Calculated properties

Q: What does HSE06 hybrid DFT give for the (010) surface of Cu₆Zn₅Al intermetallic (space group Cmmm) (12.6 Å thick film)?
A: The electronic DOS in a window of about ±0.2 eV centered on the Fermi energy is 0.246 states/eV per atom.

Task: estimate the HSE03 result for the (110) surface of PdNi₂Al₃ intermetallic (space group P4/mmm) (6.2 Å thick film).
Answer: electronic DOS in a window of about ±0.2 eV centered on the Fermi energy 0.379 states/eV per atom

Q: What does r2SCAN meta-GGA give for the (101̄1) surface of titanium nitride Ti₂N (space group P3̄1m) (6.5 Å thick film)?
A: The electronic DOS in a window of about ±0.2 eV centered on the Fermi energy is 0.784 states/eV per atom.

Task: estimate the WC result for the (110) surface of VNi₂Al₃ intermetallic (space group P4/mmm) (3.9 Å thick film).
Answer: electronic DOS in a window of about ±0.2 eV centered on the Fermi energy 0.700 states/eV per atom

Q: What does r2SCAN meta-GGA give for the (100) surface of vanadium niobium oxide VNbO₄ (space group Cmm2) (13.1 Å thick film)?
A: The electronic DOS in a window of about ±0.2 eV centered on the Fermi energy is 0.335 states/eV per atom, the spin polarisation near the Fermi level is 77.42 % and the largest on-site spin moment is 1.754 Bohr magnetons.

Q: What does HSE06 hybrid DFT give for Ag₈Cu intermetallic (space group P1̄)?
A: The electronic DOS in a window of about ±0.2 eV centered on the Fermi energy is 0.217 states/eV per atom.

Q: What does MGGAC give for Nb₂W₅ intermetallic (space group R3̄m)?
A: The electronic DOS in a window of about ±0.2 eV centered on the Fermi energy is 0.389 states/eV per atom.

Task: estimate the HSE06 hybrid DFT result for the (0001) surface of CrRh₂ intermetallic (space group P6₃/mmc) (6.4 Å thick film).
Answer: electronic DOS in a window of about ±0.2 eV centered on the Fermi energy 0.519 states/eV per atom

Task: estimate the r2SCAN+SOC result for LaYIrGa (space group Amm2).
Answer: electronic DOS in a window of about ±0.2 eV centered on the Fermi energy 0.762 states/eV per atom and mean Fermi velocity ⟨vF⟩ 3.215 10⁵ m/s

Q: What does mBEEF give for the (110) surface of Heusler ScPd₂Al (space group Fm3̄m) (8.9 Å thick film) (remark: doubtful)?
A: The electronic DOS in a window of about ±0.2 eV centered on the Fermi energy is 0.532 states/eV per atom.

Task: estimate the HSE06 hybrid DFT result for the (112̄0) surface of CoNiSn₄ intermetallic (space group R3̄m) (4.3 Å thick film).
Answer: electronic DOS in a window of about ±0.2 eV centered on the Fermi energy 0.376 states/eV per atom

Q: What does HSE06 hybrid DFT give for MgHfSb (space group P4/nmm)?
A: The electronic DOS in a window of about ±0.2 eV centered on the Fermi energy is 0.206 states/eV per atom.

Q: What does r2SCAN meta-GGA give for the (101̄0) surface of yttrium molybdenum antimonide Y₆MoSb₂ (space group P6̄2m) (7.0 Å thick film)?
A: The electronic DOS in a window of about ±0.2 eV centered on the Fermi energy is 0.566 states/eV per atom.

Task: estimate the DFT (PBEsol) result for the (010) surface of HfRhAl intermetallic (space group Pnma) (8.5 Å thick film).
Answer: electronic DOS in a window of about ±0.2 eV centered on the Fermi energy 0.599 states/eV per atom

Task: estimate the optPBE-vdW result for the (010) surface of vanadium carbide V₃C (space group Cmcm) (12.6 Å thick film).
Answer: electronic DOS in a window of about ±0.2 eV centered on the Fermi energy 0.866 states/eV per atom

Task: estimate the r2SCAN meta-GGA result for the (100) surface of SrCa2Ga2 (space group P4/mbm) (12.3 Å film) (remark: doubtful).
Answer: electronic DOS in a window of about ±0.2 eV centered on the Fermi energy 0.801 states/eV per atom

Q: What does HSEsol give for Au₅Zn₂Ga₂ intermetallic (space group C2/m)?
A: The electronic DOS in a window of about ±0.2 eV centered on the Fermi energy is 0.232 states/eV per atom.

Q: What does optPBE-vdW give for the (100) surface of SrCaAg intermetallic (space group I4mm) (9.5 Å thick film)?
A: The electronic DOS in a window of about ±0.2 eV centered on the Fermi energy is 0.805 states/eV per atom.

Task: estimate the r2SCAN meta-GGA result for the (100) surface of lanthanum zinc silicide LaZnSi (space group I4̄m2) (8.5 Å thick film).
Answer: electronic DOS in a window of about ±0.2 eV centered on the Fermi energy 0.602 states/eV per atom

Task: estimate the MS-PBEl result for Pt₂Ga₂Al intermetallic (space group P3̄m1).
Answer: electronic DOS in a window of about ±0.2 eV centered on the Fermi energy 0.191 states/eV per atom

Task: estimate the HISS result for the (112̄0) surface of strontium lanthanum zinc silicide SrLaZn₂Si₂ (space group P3̄m1) (4.2 Å thick film).
Answer: electronic DOS in a window of about ±0.2 eV centered on the Fermi energy 0.899 states/eV per atom

Q: What does rVV10 give for HfTiS₂Se₂ (space group C2/m)?
A: The electronic DOS in a window of about ±0.2 eV centered on the Fermi energy is 0.124 states/eV per atom, the VRH shear modulus G is 24.86 GPa, the VRH Young's modulus is 61.34 GPa and the polycrystalline Poisson's ratio ν (Hill average) is 0.234.

Task: estimate the r2SCAN+SOC result for the (101̄0) surface of SrAu₂AgZn₂ intermetallic (space group P3̄m1) (11.6 Å thick film) (remark: doubtful).
Answer: electronic DOS in a window of about ±0.2 eV centered on the Fermi energy 0.365 states/eV per atom

Task: estimate the rVV10 result for a sheet of TaCoTe2 (space group P21/c) (1 layer).
Answer: electronic DOS in a window of about ±0.2 eV centered on the Fermi energy 0.613 states/eV per atom

Q: What does HISS give for the (100) surface of SrPd₂Au₄ intermetallic (space group I4/mmm) (10.4 Å thick film)?
A: The electronic DOS in a window of about ±0.2 eV centered on the Fermi energy is 0.206 states/eV per atom.

Task: estimate the DFT-LDA result for ScGeTe (space group P4/nmm).
Answer: electronic DOS in a window of about ±0.2 eV centered on the Fermi energy 0.489 states/eV per atom

Task: estimate the HSE12 result for the (110) surface of ordered MgIn₀.₇₅Ga₀.₂₅ (space group P4/mmm) (4.5 Å thick film) (remark: doubtful).
Answer: electronic DOS in a window of about ±0.2 eV centered on the Fermi energy 0.287 states/eV per atom

Task: estimate the optB88-vdW result for PtCu₄ intermetallic (space group I4/mmm).
Answer: electronic DOS in a window of about ±0.2 eV centered on the Fermi energy 0.321 states/eV per atom

Task: estimate the HISS result for the (112̄0) surface of zirconium tantalum aluminum carbide Zr₃Ta₂AlC₂ (space group P3m1) (4.7 Å thick film).
Answer: electronic DOS in a window of about ±0.2 eV centered on the Fermi energy 0.508 states/eV per atom

Q: What does DFT (PBEsol) give for the (110) surface of ScRuNiZn intermetallic (space group F4̄3m) (4.3 Å thick film)?
A: The electronic DOS in a window of about ±0.2 eV centered on the Fermi energy is 1.025 states/eV per atom.

Task: estimate the DFT (PBEsol) result for a slab cut parallel to the (001) plane of Sc₃Ir₂Ga₄ intermetallic (slab thickness of about 14 Å, indexed in the ordered cell, Ga atoms nearest the surface replaced with Al).
Answer: electronic DOS in a window of about ±0.2 eV centered on the Fermi energy 0.564 states/eV per atom

Task: estimate the r2SCAN meta-GGA result for the (111) surface of UGe3 (space group Pm-3m) (9.6 Å film).
Answer: electronic DOS in a window of about ±0.2 eV centered on the Fermi energy 1.241 states/eV per atom